DFT results

Calculations on rhombohedral Sc2ZrN2 (space group No. 166) with DFT (r2SCAN) yield a mean Bader charge on scandium atoms of 1.13 e, a mean Bader charge on zirconium atoms of 1.93 e and a mean Bader charge on nitrogen atoms of -2.01 e.

Calculations on orthorhombic TlCm3O6 (space group No. 36) with DFT (r2SCAN) yield a mean Bader charge on thallium atoms of 1.39 e, a ⟨q_Bader⟩(Cm) of 2.10 e and a mean Bader charge on oxygen atoms of -1.28 e.

Calculations on rhombohedral AgBS2 (space group No. 161) with DFT (r2SCAN) yield a mean Bader charge on silver atoms of 0.46 e, a mean Bader charge on boron atoms of 1.78 e and a mean Bader charge on sulfur atoms of -1.12 e.

With DFT (r2SCAN), we obtain for tetragonal BeIn2S4 (space group No. 121) a mean Bader charge on beryllium atoms of 1.68 e, a mean Bader charge on indium atoms of 1.36 e and a mean Bader charge on sulfur atoms of -1.10 e.

Calculations on rhombohedral FrRbI2 (space group No. 166) with r²SCAN+rVV10 yield a mean Bader charge on francium atoms of 0.82 e, a mean Bader charge on rubidium atoms of 0.83 e and a mean Bader charge on iodine atoms of -0.82 e.

Calculations on monoclinic Bi2W3O10(TeO3)2 (space group No. 15) with DFT (r2SCAN) yield a mean Bader charge on bismuth atoms of 2.12 e, a mean Bader charge on tungsten atoms of 3.12 e, a mean Bader charge on tellurium atoms of 2.44 e and a mean Bader charge on oxygen atoms of -1.15 e.

Calculations on SrAcPd2 (space group Amm2) with DFT (r2SCAN) yield a mean Bader charge on strontium atoms of 1.30 e, a mean Bader charge on actinium atoms of 1.49 e and a mean Bader charge on palladium atoms of -1.39 e.

With DFT (r2SCAN), we obtain for orthorhombic YFeAl4 (space group No. 51) a mean Bader charge on yttrium atoms of 1.52 e, a mean Bader charge on iron atoms of -4.19 e and a mean Bader charge on aluminum atoms of 0.67 e.